Calculated properties

Co diffusion along the Σ19 (331)[1-10] symmetric tilt grain boundary in fcc Cu; DFT-PBEsol (remark: the same calculation in r2SCAN missed its lab check); energy of the substitutional Co above the most stable state of Co there: 0.00 eV; energy of the pair of substitutional Co and a vacancy on Cu sites above the most stable state of Co there: 0.90 eV; energy of the Co interstitial or interstitialcy above the most stable state of Co there: 0.83 eV